Computed values

Crystal, measured, Theory, Isotropic shear modulus [GPa], Isotropic modulus of elasticity E [GPa], Poisson coefficient ν in the isotropic approximation, Elastic stiffness coefficient c11 [GPa], Elastic stiffness coefficient c12 [GPa], Elastic stiffness coefficient c13 [GPa]
MgCu₂ Laves phase, "shear modulus 36 GPa (Voigt average from measured stiffnesses), C11 123 GPa, C12 71.7 GPa", vdW-DF-cx, 40.2, 106, 0.319, 139, 76.9, 76.9